Calculated properties

Crystal, Symmetry, Case, Method, Remark, Result
alpha-beryllium oxide, -, Co_Be defect, r2SCAN with HSE06 band edges, such peaks were too low in GaN; this method missed its lab check on levels, emission peak if radiative (hole capture at charge -1) 5.33 eV
α-Si3N4, P31c, "Zn on Si's site, on the 6c site with 4 N neighbours at a mean 1.73 Å", r2SCAN with HSE06 band edges + a polaron self-interaction correction, a charge may not be stable; such peaks were too low in GaN, emission peak if radiative (electron capture at charge -1) 3.40 eV